DFT results

NbV (No. 221) by DFT (PBE) (remark: doubtful: the cell and its end members may not have kept one structure) → mixing enthalpy (reference states: V and Nb, both in space group Im-3m) 56.18 meV atom⁻¹